First-principles data

When Pca2₁ ZrO2 with 12.5% Ce on the cation sites (epitaxial constraint: polar phase (001), biaxial strain +2%, orientation of lowest energy for this phase, 1 SQS, Zr28Ce4O64) is calculated with DFT-LDA (remark: not checked against measurements), the energy relative to the polar Pca21 film is -10.8 meV per formula unit.
We ran DFT-LDA on ZrO2 + 6.25 at.% Ce (cation basis), orthorhombic Pbca, antipolar (epitaxial constraint: polar phase (001), biaxial strain +3%, orientation of lowest energy for this phase, 1 SQS, Zr30Ce2O64) (remark: not checked against measurements) and found that its energy relative to the polar Pca21 film is -21.2 meV per formula unit.
When Ca-doped tetragonal (P42/nmc) HfO2 with Ca on 6.25% of cation sites and compensating vacancies on 3.12% of O sites (epitaxial constraint: polar phase (111), biaxial strain -2%, orientation of lowest energy for this phase, 1 SQS, Hf30Ca2O62) is calculated with DFT-LDA (remark: the same calculation in r2SCAN+rVV10 missed its lab check; the tetragonal cell is distorted, and is tetragonal only on average), the energy relative to the polar Pca21 film is -42.8 meV per formula unit.
We ran r2SCAN+rVV10 on polar orthorhombic (Pca21) Hf0.5Zr0.5O2 with Sc on 12.5% of the cation sites and compensating vacancies on 3.12% of the O sites (clamped to the polar phase's (111) plane at -2% biaxial strain, in its own lowest orientation, one quasi-random Hf14Zr14Sc4O62 cell) (remark: not checked against measurements; the polar phase is strongly distorted; the best-oriented polar phase is strongly distorted) and found that its energy relative to the polar Pca21 film is -0.3 meV per formula unit.
We ran r2SCAN+rVV10 on antipolar orthorhombic (Pbca) ZrO2 with uncompensated vacancies on 3.12% of the O sites (clamped to the polar phase's (001) plane at +2% biaxial strain, in its own lowest orientation, Zr32O62 cell) (remark: not checked against measurements) and found that its energy relative to the polar Pca21 film is -17.8 meV per formula unit.
When Gd-doped tetragonal (P42/nmc) HfO2 with Gd on 6.25% of cation sites and compensating vacancies on 1.56% of O sites (epitaxial constraint: polar phase (111), biaxial strain +3%, orientation of lowest energy for this phase, 1 SQS, Hf30Gd2O63) is calculated with DFT (PBEsol) (remark: the same calculation in r2SCAN+rVV10 missed its lab check; the tetragonal cell is distorted, and is tetragonal only on average), the energy relative to the polar Pca21 film is -11.3 meV per formula unit.
We ran HSE06 on r2SCAN+rVV10 geometries on antipolar orthorhombic Pbca HfO2 with a scandium cation fraction of 6.25% and a compensating oxygen-vacancy concentration of 1.56% of O sites (epitaxial constraint: polar phase (001), biaxial strain -1%, orientation of lowest energy for this phase, 1 SQS, Hf30Sc2O63) (remark: not checked against measurements) and found that its energy relative to the polar Pca21 film is -17.5 meV per formula unit.
When Y-substituted polar orthorhombic ZrO2 with Y on 12.5% of cation sites and 3.12% of the O sites vacant to compensate it (epitaxial constraint: polar phase (001), biaxial strain +2%, orientation of lowest energy for this phase, 1 SQS, Zr28Y4O62) is calculated with DFT (PBEsol) (remark: not checked against measurements; a more distorted form of the stress-free polar phase is lower), the energy relative to the polar Pca21 film is -15.3 meV per formula unit.